Calculated properties

AlGaInAs3 in P3m1, trigonal, (11-20) facet, film 4.1 angstroms in thickness by PBEsol+D3 → electron affinity 3.71 eV
GaAlPSb in P3m1, (11-20) surface, 8.2 Å film by LAK → electron affinity 3.66 eV
Si3C2Ge in Imm2, orthorhombic, (100) facet, film 6.5 angstroms in thickness by DFT-PBE → electron affinity 4.71 eV
InScYN3 in P3m1, trigonal, (11-20) facet, film 6.7 angstroms in thickness by DFT-PBE → electron affinity 2.88 eV
magnesium oxide, slab cut parallel to the (001) plane, about 8 Å thick, with nickel in place of the outermost magnesium by LDA+U → electron affinity 3.02 eV
Sb4SSe2Te3 in Cm, monoclinic, free-standing 2D crystal, 1 monolayer by r2SCAN+D3(BJ) (remark: doubtful) → electron affinity 4.44 eV
β-silicon nitride, (0001) facet, film 7.3 angstroms in thickness by DFT-PBE → electron affinity 3.88 eV [expt.: Si3N4 (amorphous): electron affinity = 2.1 eV]
CoC2N2S2 in C2/m, monoclinic, free-standing 2D crystal, 2-layer stack by r2SCAN+rVV10 → electron affinity 4.99 eV
LaNO4 in I4_1/amd, tetragonal, (110) facet, film 5.0 angstroms in thickness by DFT-PBE → electron affinity 3.25 eV
Y2Sc3N5 in I4/mmm, tetragonal, (110) facet, film 9.4 angstroms in thickness by r2SCAN+D3(BJ)-ATM → electron affinity 2.85 eV
copper germanium selenide in Cc, monoclinic, (010) facet, film 17.6 angstroms in thickness by DFT-PBEsol → electron affinity 4.75 eV
Al4InP2As3 in R3m, rhombohedral, (11-20) facet, film 4.0 angstroms in thickness by DFT-PBEsol → electron affinity 3.78 eV
Hf3SeS4Te, free-standing 2D crystal by PBE0@PBE → electron affinity 4.27 eV
rutile-type silica, (001) facet, film 16.2 angstroms in thickness by DFT-PBE → electron affinity 4.22 eV [expt.: SiO2 (amorphous): electron affinity = 0.9 eV (300 K, approximate)]
LiBC5 in Amm2, orthorhombic, (010) facet, film 7.6 angstroms in thickness by PBEsol+D3(BJ) → electron affinity 4.48 eV
ZnGeN2 in R3m, (11-20) surface, 9.5 Å film by PBE+D3 → electron affinity 5.01 eV
zinc-blende aluminum phosphide, (110) facet, film 9.7 angstroms in thickness by PW91 → electron affinity 4.58 eV
cesium hexachlorostannate in Fm-3m, cubic, (111) facet, film 11.5 angstroms in thickness by revPBE → electron affinity 3.85 eV
SnSi2 in Imma, (100) surface, 8.1 Å film, hydrogen-capped by DFT-r2SCAN → electron affinity 3.70 eV
WS2, neutral S-on-W antisite in a sheet, 36-atom cell by HSEsol → electron affinity 4.76 eV
tin monoxide in Pbcm, orthorhombic, free-standing 2D crystal, 1 monolayer by rev-vdW-DF2 → electron affinity 3.00 eV [expt.: SnO (P4/nmm): electron affinity = 3.8 eV (printed film about 4 nm thick, UPS)]
CdZnS2 in P3m1, (11-20) surface, 5.9 Å film by WC → electron affinity 3.51 eV
Cd2SSe in Pmn21, (100) surface, 8.3 Å film by DFT-PBE → electron affinity 4.10 eV
In2Sc3N5 in Immm, orthorhombic, (010) facet, film 4.5 angstroms in thickness by rev-vdW-DF2 → electron affinity 2.80 eV